DFT results

Task: estimate the HSE12 result for Cd$_3$Hg$_3$Se$_2$S$_4$ (space group Cm).
Answer: calculated band gap 1.36 eV

Task: estimate the DFT (PBEsol) result for CrB-type ZrSi (+2.4% [010] uniaxial strain, lateral dimensions fixed).
Answer: calculated band gap 0.00 eV
Experiment gives unstrained ZrSi (B27, Pnma) a band gap of 0 eV (metallic, no gap).

Q: What does hybrid DFT (HSE06) give for Y$_2$In$_2$AlN$_5$ (space group R$\bar{3}$m) ([0001], [11$\bar{2}$0] shear strain component = +1.5%)?
A: The calculated band gap is 2.45 eV.

Q: What does B1WC give for Ba$_2$AgAuO$_4$ (space group C2/m)?
A: The calculated band gap is 2.01 eV.

Task: estimate the HISS+SOC result for WGe$_2$ (space group I4/mmm).
Answer: calculated band gap 0.00 eV

Task: estimate the hybrid DFT (HSE06) result for Rb$_2$AgRhF$_6$ (space group Fm$\bar{3}$m).
Answer: calculated band gap 3.81 eV

Q: What does hybrid DFT (HSE06) give for Pt$_2$As (space group Immm) (cell parameters taken from Ni$_2$As)?
A: The calculated band gap is 0.00 eV.

Q: What does hybrid DFT (HSE06) give for Ta$_2$MoCB$_2$ (space group Pm)?
A: The calculated band gap is 0.00 eV.